Formula, Symmetry, Case, Method, Remark, Result
monoclinic hafnia, -, complex formed by a Ba-for-Hf substitution and an Al-for-Hf substitution, HSE06, the host may rearrange around Al_Hf–Ba_Hf(-1), total spin moment for q = -1 0 μ_B
4H-silicon carbide, "P6₃mc, hexagonal", complex formed by a Si-on-C antisite defect and a Mg-for-Si substitution, HSE06, Mg_Si–Si_C(+4) may not be converged, total spin moment for q = +4 0 μ_B
alpha-aluminum oxide, "R3̄c, rhombohedral", complex formed by a Ti-for-Al substitution and a C-for-Al substitution, HSE06, -, total spin moment for q = +2 0 μ_B
wurtzite GaN, P63mc, O on N's site next to a vacancy of N, HSE06, -, total spin moment for q = +4 0 μ_B; total spin moment for q = +2 0 μ_B; total spin moment for q = +1 1 μ_B; total spin moment for q = 0 0 μ_B